At the HISS level, the (0 1 0) facet of orthorhombic zirconium titanium nitride (Zr$_2$Ti$_3$N$_5$) (Immm, no. 71) (6.6-Å-thick slab) shows a workfunction of 2.38 eV. At the PBEsol+DMFT level, the trigonal RuTlTeO$_6$ (11$\bar{2}$0) surface (P312, no. 149) (5.3-Å-thick slab) shows a highest long-lived on-site d-electron moment in the paramagnetic (PM) phase of 0.296 μ_B, a highest instantaneous on-site magnetic moment of the d electrons of 1.629 μ_B and a ratio of the quasiparticle effective mass to the band mass of 1.248. At the HSE06 hybrid DFT level, the (10$\bar{1}$0) facet of hexagonal lanthanum copper silicide (La$_2$Cu$_3$Si) (P6$_3$/mmc, no. 194) (9.5-Å-thick slab) (remark: doubtful: it includes the strain energy of another functional's geometry) shows a surface energy per unit area of 0.94 J m-2. At the HSE06 hybrid DFT level, a $\mathrm{Hg_{Zn}}$ center (4-fold site) in triclinic CrZnSF$_5$ (P1, no. 1) (substituted fraction x = 1/4) shows a ΔE$_{sub}$ of 2.56 eV. According to GGA-PBEsol, tetragonal strontium iridium indium antimonide (Sr$_2$Ir$_4$InSb$_3$) (P$\bar{4}$m2, no. 115) has a density of electronic states g(E) within roughly 0.4 eV on either side of the Fermi level of 0.554 states/eV per atom. According to HISS, the (111) surface of Pd3Cu (Pm-3m) (11.0 Å film) has a workfunction of 5.22 eV. According to DFT-LDA, the tetragonal Ta-Pd compound Ta$_5$Pd (1 0 1) surface (P4/mmm, no. 123) (12.4-Å-thick slab) has a density of electronic states g(E) within roughly 0.2 eV on either side of the Fermi level of 0.894 states/eV per atom. At the HSE06 hybrid DFT level, a $\mathrm{Se_{I}}$ center (site 1 of 2) in rhombohedral rubidium potassium lead iodide (RbKPb$_2$I$_6$) (R3, no. 146) (substituted fraction x = 1/18) (remark: doubtful) shows a total magnetization of the cell of 1 μ_B.